Computed values

Crystal & Symmetry & System & Theory & Remark & Result \\
\hline
rhombohedral CdS₃Sn₃Te & R3m & - & DFT-PBEsol & - & formation energy -0.32 eV/atom \\
A-type La₂O₃ & - & -2% uniaxial deformation along [112̄0] & WC & doubtful & mean electron effective mass 1.34 m_e \\
trigonal Ag₄Au₅Sb & P3m1 & pressure: 8 GPa & SOGGA & - & density of states within about 0.2 eV of the Fermi level 0.265 states/eV per atom \\
Sr2Nb2O7 & C2/m & - & DFT (r2SCAN) & - & formation energy -3.18 eV/atom \\